DFT results

| formula | system | method | remark | E_seg (best site, relative to the matching site in bulk CuAl2, negative if bound) [eV] |
|---|---|---|---|---|
| Ru substituting for Al at the (112)[1-10] symmetric tilt grain boundary in θ-CuAl2 | 1.21 solutes per nm² of boundary | RPBE | not checked against measurements; may include another fault beside the boundary; a lower structure may exist; a lower, rearranged form isn't counted | -1.09 |